Computed values

We ran rev-vdW-DF2//r²SCAN+rVV10 on the reaction Ru(chd)(CO)3 → Ru(chd)(CO)2* + CO (Ru(chd)(CO)3 = tricarbonyl(1,3-cyclohexadiene)ruthenium) on amorphous MoO$_{3}$ with 4.1 × 10¹⁴ OH/cm² (model of Mo native oxide) (surface cell area 1.46 nm²) (remark: r2SCAN+rVV10 missed its lab check on barriers; from a constrained structure, not a true saddle; one patch of a glass that a learned potential made) and found that its apparent activation energy relative to the separated reactants is 0.17 eV. We ran r²SCAN+rVV10 on the reaction [C5H7O2]* + MoO2Br2 → Br* + [C5H7O2]MoO2Br at a full inhibitor layer of acetylacetone (enol) (bound by Hacac + NH2* → C5H7O2* + NH3; 3.4 per nm²) on NH$_{2}$/NH-terminated amorphous Si$_{3}$N$_{4}$ (4.3 NH$_{2}$/nm², 4.3 NH/nm²) (surface cell area 1.16 nm²) (remark: not checked against measurements; a higher saddle may lie on the way; its edge-sharing tetrahedra may be unusually reactive; one patch of a glass that a learned potential made; the slab has a lower form) and found that its apparent activation energy relative to the separated reactants is 2.48 eV and its activation barrier relative to the adsorbed state is 3.48 eV. When the reaction HfCp(NMe2)3 → Hf(C5H5)(NMe2)2* + NMe2* (HfCp(NMe2)3 = (cyclopentadienyl)tris(dimethylamido)hafnium) at a full inhibitor layer of acetic acid (bound by AcOH → C2H3O2* + ½ H2; 7.4 per nm²) on W (110), bare (surface cell area 1.48 nm²) is calculated with rev-vdW-DF2//r²SCAN+rVV10 (remark: not checked against measurements; from a constrained structure, not a true saddle; the inhibitors move aside, over an unknown barrier), the apparent activation energy relative to the separated reactants is 7.49 eV, the activation barrier relative to the adsorbed state is 8.00 eV and the shift of the transition-state energy by the inhibitor, inhibited less uninhibited surface, each at its best site is 9.87 eV. When the reaction Si-O + HF → Si-F + H-O of one molecule with one Si-O bond in organosilicate glass (SiCOH) with 25% of its bridges as Si-CH$_{2}$-Si (Si$_{32}$C$_{16}$O$_{48}$H$_{32}$ model) (attack at the Si of one SiO3C1 unit, 1.63 Å bond picked for low saddle-point energy, leaving O shared by 2 Si with a bridging angle of 138°) is calculated with r²SCAN+rVV10 (remark: barely checked against measurements; the glass is a bond-switching model; probably about 0.2 eV too low, to judge by coupled cluster on molecules; the highest of 2 saddles), the E(TS) − E(free molecule) − E(empty glass) is 0.38 eV and the ΔE‡ relative to the molecule's lowest minimum beside the bond is 0.87 eV. We ran ωB97M-V//r²SCAN+rVV10 on the reaction O-[C3H9Si]* + Ru(EtCp)2 → O-Ru(EtCp)* + [C3H9Si]EtCp (Ru(EtCp)2 = bis(ethylcyclopentadienyl)ruthenium) at a full inhibitor layer of (dimethylamino)trimethylsilane (bound by SiMe3(NMe2) + H* → SiC3H9* + C2H7N; 2.5 per nm²) on low-cristobalite SiO$_{2}$(101) carrying 4.9 single (non-geminal) silanols per nm² (surface cell area 1.63 nm²) (remark: not checked against measurements; from a constrained structure, not a true saddle) and found that its apparent activation energy relative to the separated reactants is 4.52 eV and its activation barrier relative to the adsorbed state is 5.25 eV. We ran optB88-vdW//r²SCAN+rVV10 on the reaction O-H* + Hf(NMe2)4 → O-Hf(NMe2)3* + HNMe2 (Hf(NMe2)4 = tetrakis(dimethylamido)hafnium) at a full inhibitor layer of aniline (bound by aniline + OH* → C6H6N* + H2O; 3.8 per nm²), less one molecule per cell, on disordered RuO2 layer on Ru(0001), with 3.8 OH per nm² (a model of ruthenium's native oxide) (1.57 nm² cell) (remark: not checked against measurements; its electronic state is in doubt; one patch of a glass that a learned potential made; the top may be a constrained point on the way into the layer) and found that its apparent activation energy relative to the separated reactants is -0.67 eV and its shift of the transition-state energy by the inhibitor, inhibited less uninhibited surface, each at its best site is 2.55 eV. When the reaction HfCl4 → HfCl3* + Cl* at a full inhibitor layer of pyridine (bound by pyridine → C5H4N* + ½ H2; 4.6 per nm²) on Mo (110), bare (surface cell area 1.54 nm²) is calculated with optB88-vdW//r²SCAN+rVV10 (remark: not checked against measurements), the apparent activation energy relative to the separated reactants is 0.81 eV, the activation barrier relative to the adsorbed state is 1.28 eV and the shift of the transition-state energy by the inhibitor, inhibited less uninhibited surface, each at its best site is 3.57 eV. We ran r²SCAN+rVV10 on the reaction Hf(MeCp)2Me(OMe) → C14H19HfO* + H* (by C-H scission; Hf(MeCp)2Me(OMe) = methoxo(methyl)bis(methylcyclopentadienyl)hafnium) at a full inhibitor layer of aniline (bound by aniline → C6H6N* + ½ H2; 1.9 per nm²), less one molecule per cell, on bare Ru(0001) (1.57 nm² cell) (remark: not checked against measurements; an unconfirmed saddle; other bonds change too) and found that its apparent activation energy relative to the separated reactants is -1.70 eV, its activation barrier relative to the adsorbed state is 0.05 eV and its shift of the transition-state energy by the inhibitor, inhibited less uninhibited surface, each at its best site is 0.63 eV. When the reaction Si-O + H2O → Si-OH + H-O of one molecule with one Si-O bond in Si$_{30}$B$_{8}$O$_{72}$ glass (a borosilicate with cation ratio B:Si = 4:15) (attack on Si bonded to 4 O, cleaving one typical 1.63 Å bond to O that bridges 2 Si at 124°) is calculated with r²SCAN+rVV10 (remark: barely checked against measurements; the glass is a bond-switching model; probably about 0.2 eV too low, to judge by coupled cluster on molecules; a higher saddle may lie on the way), the E(TS) − E(free molecule) − E(empty glass) is 1.24 eV and the ΔE‡ relative to the molecule's lowest minimum beside the bond is 1.85 eV. When the reaction [C4H9S]* + MoCl5 → Cl* + [C4H9S]MoCl4 at a full inhibitor layer of butanethiol (bound by BuSH + OH* → C4H9S* + H2O; 5.6 per nm²) on Cu$_{2}$O(100) with 5.6×10¹⁴ cm⁻² bridging OH (copper native oxide model) (surface cell area 1.43 nm²) is calculated with optB88-vdW//r²SCAN+rVV10 (remark: not checked against measurements; a higher saddle may lie on the way; a surface atom is drawn up, over an unknown barrier; from a constrained structure, not a true saddle; includes a rearrangement of the surface; the top may be a constrained point on the way into the layer), the apparent activation energy relative to the separated reactants is 2.17 eV. We ran rev-vdW-DF2//r²SCAN+rVV10 on the reaction Ru(EtCp)2 → C14H17Ru* + H* (by C-H scission; Ru(EtCp)2 = bis(ethylcyclopentadienyl)ruthenium) at a full inhibitor layer of aniline (bound by aniline → C6H6N* + ½ H2; 3.4 per nm²) on bare WC(0001), ending in W (surface cell area 0.88 nm²) (remark: not checked against measurements; an unconfirmed saddle; other bonds change too) and found that its apparent activation energy relative to the separated reactants is 0.74 eV and its shift of the transition-state energy by the inhibitor, inhibited less uninhibited surface, each at its best site is 3.21 eV. We ran rev-vdW-DF2//r²SCAN+rVV10 on the reaction O-H* + MoO2Cl2 → O-MoO2Cl* + HCl at a full inhibitor layer of 1-octanethiol (bound by OctSH + OH* → C8H17S* + H2O; 4.5 per nm²), less one molecule per cell, on OH-terminated amorphous Al$_{2}$O$_{3}$ (7.2 OH nm⁻²) (surface cell area 1.11 nm²) (remark: not checked against measurements; one patch of a glass that a learned potential made; the slab has a lower form) and found that its apparent activation energy relative to the separated reactants is 0.08 eV, its activation barrier relative to the adsorbed state is 0.80 eV and its energy of the separated products relative to the separated reactants is 0.33 eV. We ran optB88-vdW//r²SCAN+rVV10 on the reaction Si2H6 → SiH2(SiH3)* + H* (opening one of the surface's Si-Si bonds) on Si(100)-(2×1), with one Cl on each dimer atom (1.18 nm² cell) (remark: r2SCAN+rVV10 missed its lab check on barriers; a higher saddle may lie on the way) and found that its apparent activation energy relative to the separated reactants is 1.79 eV. We ran r²SCAN on r²SCAN+rVV10 geometries on the reaction Si-O + HF → Si-F + H-O of one molecule with one Si-O bond in amorphous Zn2SiO4 (at one 1.6 Å bond picked for a low transition state, with the attacked Si bonded to 4 O, and the leaving O to 1 Si and 1 Zn at an angle of 109° to the bond) (remark: barely checked against measurements; a learned potential made the glass; other bonds change too; probably about 0.2 eV too low, to judge by coupled cluster on molecules; the search is unsure in glasses with a metal; a higher saddle may lie on the way) and found that its E(TS) − E(free molecule) − E(empty glass) is -0.42 eV. We ran r²SCAN+rVV10 on the reaction O-H* + HfCp2Me2 → O-Hf(C5H5)2Me* + CH4 (HfCp2Me2 = bis(cyclopentadienyl)dimethylhafnium) at a full inhibitor layer of (dimethylamino)trimethylsilane (bound by SiMe3(NMe2) + H* → SiC3H9* + C2H7N; 2.5 per nm²) on OH-terminated amorphous HfO$_{2}$ (6.7 OH nm⁻²) (surface cell area 1.19 nm²) (remark: not checked against measurements; one patch of a glass that a learned potential made) and found that its apparent activation energy relative to the separated reactants is 1.41 eV, its activation barrier relative to the adsorbed state is 2.17 eV, its shift of the transition-state energy by the inhibitor, inhibited less uninhibited surface, each at its best site is 1.84 eV, its final-state energy with products adsorbed, relative to reactants at infinite separation is -0.75 eV and its energy of the separated products relative to the separated reactants is -0.59 eV. When the reaction [C5H5N]H* + Hf(NMe2)4 → [C5H5N]Hf(NMe2)3* + HNMe2 (Hf(NMe2)4 = tetrakis(dimethylamido)hafnium) at a full inhibitor layer of pyridine (bound by pyridine + H* → C5H6N*; 1.4 per nm²) on OH-terminated amorphous TiO$_{2}$ (4.1 OH nm⁻²) (surface cell area 1.46 nm²) is calculated with optB88-vdW//r²SCAN+rVV10 (remark: not checked against measurements; a lower path may exist; one patch of a glass that a learned potential made; the reference layer relaxed to a lower form; the top may be a constrained point on the way into the layer), the apparent activation energy relative to the separated reactants is -0.74 eV.